DFT results

Q: What does rSCAN give for a (100) slab of PbFCl-type ZrOS (5.4 Å slab)?
A: The E_vac − E_CBM is 4.0 eV.

Q: What does PW91 give for a (110) slab of 3C-GaP (9.6 Å slab)?
A: The E_vac − E_CBM is 4.3 eV.
Experimentally, it has an electron affinity of 3.45 eV (single crystal, (110) face, cleaved surface, approximate preliminary value, photoemission).

Q: What does r2SCAN give for a two-dimensional (2D) nanosheet of ordered PbSe0.5S0.5?
A: The E_vac − E_CBM is 2.8 eV.

Task: estimate the r2SCAN result for a slab cut parallel to the (110) plane of SiO2 (film thickness ~12 Å).
Answer: E_vac − E_CBM 3.7 eV

Task: estimate the LDA result for a two-dimensional (2D) nanosheet of TiSn3S7Se in Cm (2-layer-thick film) (remark: doubtful).
Answer: E_vac − E_CBM 6.2 eV

Task: estimate the WC result for a (0001) slab of Al2S3 in R-3c (10.9 Å slab).
Answer: E_vac − E_CBM 6.0 eV

Q: What does AM05 give for a (11-20) slab of Cd2Hg2SeTe3 in P3m1 (4.5 Å slab)?
A: The E_vac − E_CBM is 3.2 eV.

Task: estimate the PBEsol result for a (11-20) slab of ordered In0.5Ga0.5N in P3m1 (5.0 Å slab).
Answer: E_vac − E_CBM 4.6 eV

Task: estimate the LDA result for a two-dimensional (2D) nanosheet of BiSbSeTe2 in P21/m (2-layer-thick film).
Answer: E_vac − E_CBM 4.6 eV

Task: estimate the PBE result for a sheet of Al2Ga4Se3S3 (remark: doubtful).
Answer: E_vac − E_CBM 3.8 eV

Task: estimate the HSE06@PBE result for a (010) slab of cotunnite (PbCl2) in Pnma (6.7 Å slab).
Answer: E_vac − E_CBM 4.2 eV

Task: estimate the PBE result for a slab cut parallel to the (001) plane of GeO2 (approx. thickness 9 Å, Se instead of the outermost O).
Answer: E_vac − E_CBM 5.1 eV

Task: estimate the r2SCAN result for a sheet of W2Se3S (remark: doubtful).
Answer: E_vac − E_CBM 3.4 eV

Task: estimate the PBEsol result for a (100) slab of ordered Ga0.8Al0.2P in Imm2 (5.8 Å slab).
Answer: E_vac − E_CBM 5.1 eV

Q: What does PBE+D3 give for the (11-20) surface of MgGeN2 in P3m1 (4.9 Å film)?
A: The E_vac − E_CBM is 4.4 eV.

Q: What does PBE0@PBE give for a sheet of W2MoS3Se3 in Cm (1 layer) (remark: doubtful)?
A: The E_vac − E_CBM is 3.2 eV.

Q: What does LDA give for a two-dimensional (2D) nanosheet of MoSeTe in R3m (2-layer-thick film) (remark: doubtful)?
A: The E_vac − E_CBM is 5.0 eV.

Task: estimate the PBEsol result for a two-dimensional (2D) nanosheet of ordered GaTe0.5Se0.5 (remark: doubtful).
Answer: E_vac − E_CBM 4.4 eV

Task: estimate the rSCAN result for a sheet of Bi2Sb4Te5Se4 (remark: doubtful).
Answer: E_vac − E_CBM 4.7 eV

Q: What does PBE0@PBE give for the (0001) surface of beta-Si3N4 in P63/m (7.3 Å film)?
A: The E_vac − E_CBM is 3.0 eV.
As measured, Si3N4 (amorphous) has an electron affinity of 2.1 eV.

Q: What does r2SCAN give for a (010) slab of ordered GaAs0.8Sb0.2 in Cm (6.2 Å slab)?
A: The E_vac − E_CBM is 4.6 eV.

Task: estimate the r2SCAN result for a neutral vacant Se site (site 2 of 3) in a sheet of As2Se3 (30 atoms per supercell).
Answer: E_vac − E_CBM 4.6 eV

Task: estimate the LDA result for a two-dimensional (2D) nanosheet of Sn2GeSe6 in C2/m (2-layer-thick film).
Answer: E_vac − E_CBM 5.6 eV

Q: What does PBE give for a (11-20) slab of ScInAlN3 in P3m1 (7.9 Å slab)?
A: The E_vac − E_CBM is 3.8 eV.